Calculated properties

1. FePt₂Ni₉ [P4/mmm], cobalt replacing platinum (CoPt), substituted fraction x = 1/8: PBEsol density of states within about 0.4 eV of the Fermi level 1.255 states/eV per atom, spin polarisation near the Fermi level -51.17 %, net spin moment of the cell 38.59 μB, largest spin moment on one atom 2.879 μB
2. Mg₄ScSe₅ [I4/mmm]: HSE06 density of states within about 0.4 eV of the Fermi level 0.190 states/eV per atom
3. ZrNbV₄ [F4̄3m], hafnium replacing zirconium (Hf_Zr), substituted fraction x = 1/4: LDA density of states within about 0.4 eV of the Fermi level 1.571 states/eV per atom
4. BaSn₂Ge₂ [I4/mmm], strontium replacing barium (SrBa), substituted fraction x = 1/5: r²SCAN+SOC density of states within about 0.4 eV of the Fermi level 0.362 states/eV per atom
5. Hf₂VS₄Te₂, neutral vacant sulfur site (Va_S) (next to 1 Hf and 2 V) in a sheet, cell size N_atoms = 27: r²SCAN+D3(BJ) density of states within about 0.4 eV of the Fermi level 0.221 states/eV per atom, spin polarisation near the Fermi level 61.49 %, net spin moment of the cell 6.377 μB, largest spin moment on one atom 1.951 μB
6. Ta₅W₂CN₆ [P3m1], titanium replacing tungsten (TiW) (site 2 of 2), 16.7% Ti doping: HSE06 density of states within about 0.4 eV of the Fermi level 0.201 states/eV per atom
7. ordered NbWS₃.₅Se₀.₅ [P3m1]: r²SCAN+rVV10 density of states within about 0.4 eV of the Fermi level 0.357 states/eV per atom
8. NbW₂Mo₃ [Cmmm], neutral tungsten-on-molybdenum antisite defect (WMo) (next to 4 Mo and 4 W), cell size N_atoms = 36: PBEsol density of states within about 0.4 eV of the Fermi level 0.484 states/eV per atom
9. AuLi₄ [I4/m]: PBEsol density of states within about 0.4 eV of the Fermi level 0.345 states/eV per atom
10. LaCu2O4 [I41/a]: BLYP (remark: doubtful: the run may have ended in a false, metastable or unconverged electronic or spin state) density of states within about 0.4 eV of the Fermi level 0.420 states/eV per atom, largest spin moment on one atom 0.000 μB
11. K2Ni4TeSe3 [Amm2]: r2SCAN density of states within about 0.4 eV of the Fermi level 0.832 states/eV per atom, energy of mixing from KNi2Te2 and KNi2Se2 in the I4/mmm structure 1.139 meV/atom
12. MgIn₂ [I4/mmm], lead replacing magnesium (PbMg), substituted fraction x = 1/9: PBEsol density of states within about 0.4 eV of the Fermi level 0.437 states/eV per atom
13. Ni₃CuAl₄ [Im3̄m], zinc replacing aluminum (ZnAl), substituted fraction x = 1/16: optPBE-vdW density of states within about 0.4 eV of the Fermi level 0.374 states/eV per atom
14. MoSi2-type Cr₂Al, vanadium replacing aluminum, substituted fraction x = 1/9: rev-vdW-DF2 density of states within about 0.4 eV of the Fermi level 0.764 states/eV per atom
15. Hf4ZrCN4 [I4mm], neutral C vacancy, 50-atom cell: PBEsol density of states within about 0.4 eV of the Fermi level 0.281 states/eV per atom
16. Sc₃CoIn₃Ge₂ [P31m], arsenic replacing germanium (AsGe), substituted fraction x = 1/6: HSE06 density of states within about 0.4 eV of the Fermi level 0.349 states/eV per atom
17. TaNbRu6 [P4/mmm]: GAM density of states within about 0.4 eV of the Fermi level 1.198 states/eV per atom, energy of mixing from NbRu3 and TaRu3 in the Pm-3m structure -0.141 meV/atom
18. Y₄CoCuS₂ [Pm]: TM density of states within about 0.4 eV of the Fermi level 0.683 states/eV per atom
19. Hf₂Ge [I4/mcm], silicon replacing germanium (SiGe), substituted fraction x = 1/8: PBEsol+SOC density of states within about 0.4 eV of the Fermi level 0.454 states/eV per atom
20. TaWCo₃ [Cc]: PBEsol density of states within about 0.4 eV of the Fermi level 0.864 states/eV per atom, energy of mixing from Ta2Co3 and W2Co3 in the Fdd2 structure -4.168 meV/atom
21. Y₅Ge₆ [Cmmm], gallium replacing germanium (GaGe) (9-fold site), 16.7% Ga doping: HSE06 density of states within about 0.4 eV of the Fermi level 0.402 states/eV per atom
22. Pt₃Ni₅Ge₃Si₅ [Cm]: HSE06 density of states within about 0.4 eV of the Fermi level 0.241 states/eV per atom
23. HfFe₂Al [P4/mmm], zirconium replacing hafnium (ZrHf), 25% Zr doping: PBEsol density of states within about 0.4 eV of the Fermi level 1.060 states/eV per atom, spin polarisation near the Fermi level -37.84 %, net spin moment of the cell 2.73 μB, largest spin moment on one atom 0.404 μB
24. Rh₂Pt [Pnma]: PBEsol density of states within about 0.4 eV of the Fermi level 1.532 states/eV per atom